* Y$_{3}$Cu$_{3}$Ga in C2/m: DFT-r2SCAN density of states at the Fermi level 0.74 per eV per atom
* SrPd3In2 in P6/mmm: DFT-r2SCAN bare Drude plasma energy 4.90 eV, unscreened plasma energy (minimum over polarisation directions) 2.60 eV, ħω of the lowest plasmon 7.50 eV, plasmonic figure of merit −ε′/ε″ at 633 nm 0.75, solar absorptance of an opaque sample 38 %, light transmittance τ$_{v}$ of a 10 nm layer 41 %
* CuCoP$_{2}$O$_{7}$ in P1: r2SCAN+U number of electrons in occupied 2p states per O atom 5.1, centre of gravity of the occupied O 2p states with respect to the top of the valence band -3.93 eV
* TiPd6Cu5 in Cmmm: DFT-r2SCAN average volume per atom 13.5 Å^3/atom
* Cr$_{2}$Zn$_{9}$Ga$_{3}$ in P$\bar{3}$m1: DFT-r2SCAN density of states at the Fermi level 0.44 per eV per atom
* Nb$_{5}$Cr$_{4}$Mn in P4/mmm: DFT-r2SCAN lightness in the CIE L*a*b* color space 81, a* -1, CIELAB b* -1, CIELAB chroma C* 2
* NaCuInBr$_{6}$ in C2: r2SCAN+rVV10 m$_{e}$*[100] 3.8 m_e, b-axis electron effective mass 11 m_e
* Sr2Pt7AlAs3 in I-4m2: DFT-r2SCAN product of resistivity and electron mean free path along the least favourable axis 124 ×10⁻¹⁶ Ω m²